Simulation summary

Crystal	Case	Method	Remark	Result
Si-N bond breaking by H2O (NH$_3$-assisted, aqueous, Si3N4 cluster model Si(NHSiH$_3$)(NH$_2$)$_2$-NH$_2$)	3 additional explicit water molecules, 1 M etchant, associative mechanism	LC-ωPBE-D3(BJ)/SMD//B3LYP-D4	this method missed its lab check	Gibbs free energy of TS3 (Si-N bond cleavage) relative to the separated reactants at 25 °C 4.7 kJ/mol; free energy of the product complex with respect to the isolated reactants at 25 °C -43.5 kJ/mol
the aqueous cleavage of the Si-Si bond of Si(OH)3-SiH2CH3 (a cluster model of carbon-doped silicon) by F⁻	3 further explicit waters, etchant at 1 mol/L, associative path	PBE0-D3(BJ)/SMD//B3LYP-D4	this method missed its lab check; in ωB97M-V/SMD it lies below a neighboring minimum, so is no barrier from that side	Gibbs free energy of TS3 (H transfer) relative to the separated reactants at 25 °C 44.4 kJ/mol
aqueous Si-N scission with the HF/H$_3$O⁺ pair as the etchant (SiF$_3$-N(CH$_3$)SiH$_3$ cluster for SiCN)	3 additional explicit water molecules, 1 M preassociated etchant, associative pathway	LC-ωPBE-D3(BJ)/SMD//B3LYP-D4	this method missed its lab check; no saddle was found, so a constrained structure stands in for it	Gibbs free energy of TS3 (Si-N bond cleavage) relative to the separated reactants at 25 °C 15.4 kJ/mol
NH$_3$-assisted Si-N hydrolysis step in aqueous etching of SiCN (modeled by the Si(CH$_3$)(OH)$_2$-NHSiH$_3$ cluster)	3 additional explicit water molecules, 1 M etchant, associative mechanism	LC-ωPBE-D3(BJ)/SMD//B3LYP-D4	this method missed its lab check; in ωB97M-V/SMD it lies below a neighboring minimum, so is no barrier from that side	Gibbs free energy of TS3 (Si-N bond cleavage) relative to the separated reactants at 25 °C 43.4 kJ/mol
hydrolysis of the Si–Si bond in the SiGe cluster model Si(OH)$_3$-Si(SiH$_3$)(GeH$_3$)$_2$ in aqueous solution	in neat water with 3 additional explicit waters, associative route	ωB97M-V/SMD//B3LYP-D4	this method missed its lab check; in ωB97M-V/SMD it lies below a neighboring minimum, so is no barrier from that side	Gibbs free energy of TS3 (H transfer) relative to the separated reactants at 25 °C 42.3 kJ/mol
aqueous oxidation of the Si-B bond of SiH2(OH)-BH3⁻ (a cluster model of boron-doped silicon) by H2SO5	microsolvated by 3 additional waters, 1 M etchant with its components preassociated, oxidation via a stepwise route	r²SCAN-D4/SMD//B3LYP-D4	this method missed its lab check; in ωB97M-V/SMD it lies below a neighboring minimum, so is no barrier from that side	Gibbs free energy of TS3 (H transfer) relative to the separated reactants at 25 °C -19.0 kJ/mol
Ge-Ge bond cleavage in Ge(GeH$_3$)(OH)$_2$-GeH$_3$ (a cluster model of germanium) by HF$_2$⁻ in aqueous solution	6 additional explicit water molecules, 1 M etchant, associative mechanism	PBE0-D3(BJ)/SMD//B3LYP-D4	this method missed its lab check; in ωB97M-V/SMD it lies below a neighboring minimum, so is no barrier from that side	Gibbs free energy of TS3 (H transfer) relative to the separated reactants at 25 °C 106.2 kJ/mol
the aqueous cleavage of the In-As bond of In(OH)2(H2O)-AsH2 (a cluster model of InAs) by HF	no further explicit waters, etchant at 1 mol/L, a path on which the metal first binds the new group	PBE0-D3(BJ)/SMD//B3LYP-D4	this method missed its lab check; in ωB97M-V/SMD it lies below a neighboring minimum, so is no barrier from that side; includes the metal's uptake of water; the metal may hold too few waters	Gibbs free energy of TS3 (In-As bond cleavage) relative to the separated reactants at 25 °C 30.5 kJ/mol
Ge–O bond cleavage by HF in the germanium silicate cluster model GeF$_3$-OSi(OH)$_3$ in aqueous solution	3 additional explicit water molecules, 1 M etchant, associative mechanism	r²SCAN-D4/SMD//B3LYP-D4	this method missed its lab check; in ωB97M-V/SMD it lies below a neighboring minimum, so is no barrier from that side	Gibbs free energy of TS3 (H transfer) relative to the separated reactants at 25 °C -65.7 kJ/mol
Al–P bond cleavage in Al(OH)$_2$(H$_2$O)-PH$_2$ (a cluster model of AlP) by HCl in aqueous solution	microsolvated by 3 additional H2O, c(preassociated etchant) = 1 mol/L, entering ligand first adds to the metal center	ωB97M-V/SMD//B3LYP-D4	this method missed its lab check; in ωB97M-V/SMD it lies below a neighboring minimum, so is no barrier from that side; includes the metal's uptake of water; the metal may hold too few waters	Gibbs free energy of TS3 (Al-P bond cleavage) relative to the separated reactants at 25 °C -76.6 kJ/mol
Si-O bond cleavage in Si(OH)$_3$-OH by H$_2$PO$_4$⁻ in aqueous solution	3 additional explicit water molecules, 1 M etchant, associative mechanism	PBE0-D3(BJ)/SMD//B3LYP-D4	this method missed its lab check	Gibbs free energy of TS3 (Si-O bond cleavage) relative to the separated reactants at 25 °C 54.2 kJ/mol
Si(NHSiH$_3$)(NH$_2$)$_2$-NH$_2$ + 2 HF reaction in water (Si–N cleavage, silicon nitride cluster model)	3 additional explicit water molecules, 1 M preassociated etchant, associative pathway	ωB97M-V/SMD//B3LYP-D4	this method missed its lab check	relative Gibbs energy of TS3 at 25 °C (Si-O bond formation and H transfer, separated reactants = 0) -38.9 kJ/mol; free energy of the adduct INT4 relative to the isolated reactants at 25 °C -64.8 kJ/mol; relative Gibbs energy of intermediate 5 (adduct, 25 °C, separated reactants = 0) -57.2 kJ/mol; free energy of the H-transfer transition state TS4 relative to the isolated reactants at 25 °C -46.9 kJ/mol; Gibbs free energy of intermediate 6 (adduct) relative to the separated reactants at 25 °C -119.4 kJ/mol; ΔG(TS5, Si-N breaking) at 25 °C relative to separated reactants -85.8 kJ/mol
H$_3$PO$_4$-induced Mo–N bond rupture in the oxidized molybdenum nitride surface model MoO$_2$(OH)-NHMoO$_2$OH under aqueous conditions	1 M etchant, 3 more waters treated explicitly, bond from the metal to the incoming group forms first	ωB97M-V/SMD//B3LYP-D4	this method missed its lab check; no saddle was found, so a constrained structure stands in for it; includes the metal's uptake of water; the metal may hold too few waters; forms with a further bridge, which can be much lower, were left out	Gibbs free energy of TS3 (Mo-N bond cleavage) relative to the separated reactants at 25 °C -20.6 kJ/mol
NH$_4$⁺-assisted W–O cleavage by aqueous HF$_2$⁻ in the WO$_2$(OH)-OWO$_2$OH model of WO$_3$	microsolvated by 3 additional H2O, c(preassociated etchant) = 1 mol/L, entering ligand first adds to the metal center	ωB97M-V/C-PCM//B3LYP-D4	this method missed its lab check; the vibrations don't confirm a saddle; includes the metal's uptake of water; the metal may hold too few waters; forms with a further bridge, which can be much lower, were left out	Gibbs free energy of TS3 (W-O bond cleavage) relative to the separated reactants at 25 °C -92.8 kJ/mol
the aqueous cleavage of the Si-Si bond of Si(OH)3-Si(SiH3)3 (a cluster model of silicon) by HF	3 further explicit waters, etchant at 1 mol/L, associative path	ωB97M-V/C-PCM//B3LYP-D4	this method missed its lab check; in ωB97M-V/SMD it lies below a neighboring minimum, so is no barrier from that side	Gibbs free energy of TS3 (H transfer) relative to the separated reactants at 25 °C 32.0 kJ/mol
Al–P bond cleavage in Al(OH)$_2$(H$_2$O)-PH$_2$ (a cluster model of AlP) by HF in aqueous solution	1 M etchant, 3 more waters treated explicitly, bond from the metal to the incoming group forms first	PBE0-D3(BJ)/SMD//B3LYP-D4	this method missed its lab check; no saddle was found, so a constrained structure stands in for it; includes the metal's uptake of water; the metal may hold too few waters	Gibbs free energy of TS3 (Al-P bond cleavage) relative to the separated reactants at 25 °C -87.6 kJ/mol
Sn–O bond cleavage in Sn(OH)$_3$-OSn(OH)$_3$ (a cluster model of SnO$_2$) by HF in aqueous solution	1 M etchant, 6 more waters treated explicitly, bond from the metal to the incoming group forms first	LC-ωPBE-D3(BJ)/SMD//B3LYP-D4	this method missed its lab check; the vibrations don't confirm a saddle; includes the metal's uptake of water; the metal may hold too few waters; forms with a further bridge, which can be much lower, were left out	Gibbs free energy of TS3 (Sn-O bond cleavage) relative to the separated reactants at 25 °C -83.6 kJ/mol
the aqueous cleavage of the Si-O bond of SiF3-OSiH3 (a cluster model of SiO2) by HF2⁻	6 further explicit waters, etchant at 1 mol/L, associative path	ωB97M-V/C-PCM//B3LYP-D4	this method missed its lab check; in ωB97M-V/SMD it lies below a neighboring minimum, so is no barrier from that side	Gibbs free energy of TS3 (H transfer) relative to the separated reactants at 25 °C -34.0 kJ/mol
the aqueous cleavage of the Si-P bond of SiF3-PH2 (a cluster model of phosphorus-doped silicon) by OH⁻	3 further explicit waters, etchant at 1 mol/L, associative path	ωB97M-V/SMD//B3LYP-D4	this method missed its lab check; in ωB97M-V/SMD it lies below a neighboring minimum, so is no barrier from that side	Gibbs free energy of TS3 (H transfer) relative to the separated reactants at 25 °C -37.7 kJ/mol
Si-O bond-breaking step in the wet etch of Si(CH$_3$)(OH)$_2$-OSi(OH)$_3$ (low-k organosilicate glass cluster model) by aqueous HF with HCl	3 additional explicit water molecules, 1 M preassociated etchant, associative pathway	r²SCAN-D4/SMD//B3LYP-D4	this method missed its lab check; in ωB97M-V/SMD it lies below a neighboring minimum, so is no barrier from that side	ΔG(TS3, Si–O cleavage + H transfer) vs. separated reactants at 25 °C 33.8 kJ/mol
aqueous cleavage of the Si-N bond of Si(SiH3)2(NH2)-NHSiH3 (a cluster model of silicon-rich nitride) by HF with H3O⁺	3 additional explicit water molecules, 1 M preassociated etchant, associative pathway	PBE0-D3(BJ)/SMD//B3LYP-D4	this method missed its lab check; no saddle was found, so a constrained structure stands in for it	Gibbs free energy of TS3 (Si-N bond cleavage) relative to the separated reactants at 25 °C -26.7 kJ/mol
the aqueous cleavage of the Si-Si bond of SiH(OH)2-SiH3 (a cluster model of silicon) by HF2⁻ with NH4⁺	3 further explicit waters, etchant at 1 mol/L, its parts already together, associative path	ωB97M-V/SMD//B3LYP-D4	this method missed its lab check; in ωB97M-V/SMD it lies below a neighboring minimum, so is no barrier from that side	Gibbs free energy of TS3 (3 H transfers) relative to the separated reactants at 25 °C 37.6 kJ/mol
aqueous-phase attack of the HF$_2$⁻ ion that cleaves the Si–N bond of Si(NH$_2$)$_2$(OH)-NHSiH$_3$ (a cluster representing silicon nitride)	no added explicit water, 1 mol L⁻¹ etchant, associative reaction path	ωB97M-V/C-PCM//B3LYP-D4	this method missed its lab check; in ωB97M-V/SMD it lies below a neighboring minimum, so is no barrier from that side; with so few waters the separated reactants lie too high, so the etchant seems too reactive	Gibbs free energy of TS3 (Si-N bond cleavage) relative to the separated reactants at 25 °C 21.2 kJ/mol
the aqueous oxidation of the Ge-Si bond of Ge(SiH3)2(OH)-SiH3 (a cluster model of SiGe) by H2O2	3 further explicit waters, etchant at 1 mol/L, multistep oxidation	ωB97M-V/SMD//B3LYP-D4	this method missed its lab check; no saddle was found, so a constrained structure stands in for it	Gibbs free energy of TS3 (Ge-Si bond cleavage) relative to the separated reactants at 25 °C 53.0 kJ/mol
the aqueous cleavage of the Si-O bond of SiF3-OSiH3 (a cluster model of SiO2) by OH⁻	6 further explicit waters, etchant at 1 mol/L, associative path	ωB97M-V/C-PCM//B3LYP-D4	this method missed its lab check; in ωB97M-V/SMD it lies below a neighboring minimum, so is no barrier from that side	Gibbs free energy of TS3 (2 H transfers) relative to the separated reactants at 25 °C -22.4 kJ/mol; free energy of the H-transfer transition state TS4 relative to the isolated reactants at 25 °C -29.9 kJ/mol
Si-N bond-breaking reaction in wet etching of silicon nitride (modeled as a Si(NHSiH$_3$)$_2$(NH$_2$)-NHSiH$_3$ cluster) by aqueous OH⁻ with N(CH$_3$)$_4$⁺	3 additional explicit water molecules, 1 M preassociated etchant, associative pathway	ωB97M-V/SMD//B3LYP-D4	this method missed its lab check; in ωB97M-V/SMD it lies below a neighboring minimum, so is no barrier from that side	Gibbs free energy of TS3 (Si-N bond cleavage) relative to the separated reactants at 25 °C 38.1 kJ/mol
Si–O bond cleavage in Si(OSiH$_3$)$_2$(OCH$_3$)-OSiH$_3$ (a cluster model of SiO$_2$) by H$_3$PO$_4$ in aqueous solution	3 additional explicit water molecules, 1 M etchant, associative mechanism	r²SCAN-D4/SMD//B3LYP-D4	this method missed its lab check; in ωB97M-V/SMD it lies below a neighboring minimum, so is no barrier from that side	Gibbs free energy of TS3 (Si-O bond cleavage) relative to the separated reactants at 25 °C 73.0 kJ/mol
the aqueous cleavage of the Si-Ge bond of Si(OH)2F-GeH3 (a cluster model of SiGe) by HF	3 further explicit waters, etchant at 1 mol/L, associative path	ωB97M-V/C-PCM//B3LYP-D4	this method missed its lab check; in ωB97M-V/SMD it lies below a neighboring minimum, so is no barrier from that side	Gibbs free energy of TS3 (2 H transfers) relative to the separated reactants at 25 °C 51.3 kJ/mol
H$_3$PO$_4$ attack in water on the Si-O bond of SiF-O at a corner of the otherwise H-terminated prism Si$_6$O$_9$, on its inter-triangle edge (cluster model of SiO$_2$)	3 additional explicit water molecules, 1 M etchant, associative mechanism	ωB97M-V/C-PCM//B3LYP-D4	this method missed its lab check; in ωB97M-V/SMD it lies below a neighboring minimum, so is no barrier from that side	Gibbs free energy of TS3 (H transfer) relative to the separated reactants at 25 °C 68.6 kJ/mol
the aqueous cleavage of the Si-O bond of SiF3-OTi(OH)3 (a cluster model of a silicate of Ti) by water	3 further explicit waters, in pure water, associative path	r²SCAN-D4/SMD//B3LYP-D4	this method missed its lab check; the vibrations don't confirm a saddle; includes the metal's uptake of water; the metal may hold too few waters; forms with a further bridge, which can be much lower, were left out	Gibbs free energy of TS3 (Si-O bond cleavage) relative to the separated reactants at 25 °C 30.2 kJ/mol
Zr-O bond scission in Zr(OSiH$_3$)$_2$(OH)-OSiH$_3$ (Zr silicate cluster model) by aqueous HF in the presence of H$_3$O⁺	microsolvated by 3 additional H2O, c(preassociated etchant) = 1 mol/L, entering ligand first adds to the metal center	LC-ωPBE-D3(BJ)/SMD//B3LYP-D4	this method missed its lab check; includes the metal's uptake of water; the metal may hold too few waters; forms with a further bridge, which can be much lower, were left out	Gibbs free energy of TS3 (Zr-O bond cleavage) relative to the separated reactants at 25 °C -58.2 kJ/mol; free energy of the product complex with respect to the isolated reactants at 25 °C -69.2 kJ/mol
wet-etch step in which OH⁻(aq) cleaves the Si-Si bond of SiF$_3$-SiF$_3$ (cluster model of Si)	3 additional explicit water molecules, 1 M etchant, associative mechanism	ωB97M-V/C-PCM//B3LYP-D4	this method missed its lab check; the vibrations don't confirm a saddle	TS3 free energy referenced to the free reactants (Si-O bond making, 25 °C) -93.1 kJ/mol